## orthorhombic Cu3VTe2S2 (space group Cmm2)
r²SCAN+rVV10 results
cell volume per atom: 21.9 Å^3/atom

## monoclinic Ge2S3 (space group C2)
r²SCAN+D4 results
cell volume per atom: 25.1 Å^3/atom